{"compound": "Ru(0001) with 1 ML of H in fcc sites", "system": "surface Ru atom (bonded to 3 H and 9 Ru, and to C of the adsorbate; level with the adsorbate-free surface's top heavy atom) beside intact adsorbed C2H2, surface coverage 0.99 nm⁻²", "method": "r2SCAN ΔSCF on r2SCAN+rVV10 geometries", "remark": "at best metastable, as a reacted form is lower; a bond of the surface opens", "BE(Ru 3d5/2) relative to the Fermi edge with single-line experimental calibration [eV]": 279.81, "ΔBE(Ru 3d5/2) vs. the substrate peak [eV]": -0.19, "initial-state contribution to the Ru 3d5/2 core-level shift relative to the substrate peak [eV]": -0.10, "relaxation contribution to the Ru 3d5/2 chemical shift with respect to the substrate peak [eV]": -0.09}